First-principles data

Calculations on Rb3NbTe4 in I-42m with DFT (PBE) yield a volumetric mass density of 3.112 g/cc, an average nearest-neighbour interatomic distance of 3.006 Å, an a-axis length of 7.866 Å, a lattice constant c of 14.83 Å and a mean distance between the Te site and its first-shell neighbors of 2.621 Å.